DFT results

Formula, Symmetry, Theory, Result
ScZn2In, #63, r²SCAN, Drude plasma energy ħΩ_p 4.81 eV; root mean square (RMS) electron velocity on the Fermi surface 6.19 ×10⁵ m/s; ρλ 14.1 ×10⁻¹⁶ Ω m²; minimum plasma energy ħω_p 4.77 eV; largest intraband plasma frequency 4.86 eV; ρλ product along the best axis 13.1 ×10⁻¹⁶ Ω m²
AgSb6Te10, #166, r2SCAN+rVV10, Drude plasma energy ħΩ_p 1.50 eV; root mean square (RMS) electron velocity on the Fermi surface 2.97 ×10⁵ m/s; ρλ 72.4 ×10⁻¹⁶ Ω m²; minimum plasma energy ħω_p 0.81 eV; largest intraband plasma frequency 1.74 eV; ρλ product along the best axis 54.5 ×10⁻¹⁶ Ω m²
LiTaIr2, #225, r²SCAN, Drude plasma energy ħΩ_p 1.38 eV; root mean square (RMS) electron velocity on the Fermi surface 4.48 ×10⁵ m/s; ρλ 125 ×10⁻¹⁶ Ω m²
Mg5NiPd6, #71, r²SCAN, Drude plasma energy ħΩ_p 4.91 eV; root mean square (RMS) electron velocity on the Fermi surface 5.89 ×10⁵ m/s; ρλ 13.7 ×10⁻¹⁶ Ω m²; minimum plasma energy ħω_p 3.83 eV; largest intraband plasma frequency 5.43 eV; ρλ product along the best axis 11.4 ×10⁻¹⁶ Ω m²
La2AgAu, #6, r²SCAN, Drude plasma energy ħΩ_p 3.48 eV; root mean square (RMS) electron velocity on the Fermi surface 4.54 ×10⁵ m/s; ρλ 19.3 ×10⁻¹⁶ Ω m²; minimum plasma energy ħω_p 3.39 eV; largest intraband plasma frequency 3.60 eV; ρλ product along the best axis 17.8 ×10⁻¹⁶ Ω m²
Mg2Pd4Ga3, #12, r²SCAN, Drude plasma energy ħΩ_p 5.87 eV; root mean square (RMS) electron velocity on the Fermi surface 7.78 ×10⁵ m/s; ρλ 12.1 ×10⁻¹⁶ Ω m²; minimum plasma energy ħω_p 4.99 eV; largest intraband plasma frequency 6.76 eV; ρλ product along the best axis 9.60 ×10⁻¹⁶ Ω m²
Y6GaSe3S2, #12, r²SCAN, Drude plasma energy ħΩ_p 4.08 eV; root mean square (RMS) electron velocity on the Fermi surface 6.56 ×10⁵ m/s; ρλ 19.9 ×10⁻¹⁶ Ω m²; minimum plasma energy ħω_p 3.57 eV; largest intraband plasma frequency 4.35 eV; ρλ product along the best axis 17.5 ×10⁻¹⁶ Ω m²
Sc5Mg3, #65, r²SCAN, Drude plasma energy ħΩ_p 2.27 eV; root mean square (RMS) electron velocity on the Fermi surface 2.05 ×10⁵ m/s; ρλ 20.7 ×10⁻¹⁶ Ω m²; minimum plasma energy ħω_p 2.14 eV; largest intraband plasma frequency 2.35 eV; ρλ product along the best axis 19.4 ×10⁻¹⁶ Ω m²
Co7Ir3, #12, r²SCAN, Drude plasma energy ħΩ_p 5.29 eV; root mean square (RMS) electron velocity on the Fermi surface 4.01 ×10⁵ m/s; ρλ 8.20 ×10⁻¹⁶ Ω m²; minimum plasma energy ħω_p 4.84 eV; largest intraband plasma frequency 5.71 eV; ρλ product along the best axis 6.94 ×10⁻¹⁶ Ω m²
CaNi12B6, #166, r²SCAN, Drude plasma energy ħΩ_p 3.25 eV; root mean square (RMS) electron velocity on the Fermi surface 3.00 ×10⁵ m/s; ρλ 14.5 ×10⁻¹⁶ Ω m²; minimum plasma energy ħω_p 3.24 eV; largest intraband plasma frequency 3.28 eV; ρλ product along the best axis 14.1 ×10⁻¹⁶ Ω m²
La3Zn4Ge2, #12, r²SCAN, Drude plasma energy ħΩ_p 2.19 eV; root mean square (RMS) electron velocity on the Fermi surface 3.32 ×10⁵ m/s; ρλ 36.0 ×10⁻¹⁶ Ω m²; minimum plasma energy ħω_p 1.66 eV; largest intraband plasma frequency 2.70 eV; ρλ product along the best axis 24.1 ×10⁻¹⁶ Ω m²
ScTa2Fe9, #166, r²SCAN, Drude plasma energy ħΩ_p 2.89 eV; root mean square (RMS) electron velocity on the Fermi surface 3.11 ×10⁵ m/s; ρλ 19.8 ×10⁻¹⁶ Ω m²; minimum plasma energy ħω_p 2.34 eV; largest intraband plasma frequency 3.13 eV; ρλ product along the best axis 17.2 ×10⁻¹⁶ Ω m²